First-principles data

With HSE, we obtain for Zr(Ga) in wurtzite GaN (P63mc) (remark: further charges may be stable) a (0/+1) thermodynamic transition level below the conduction band edge of 0.03 eV.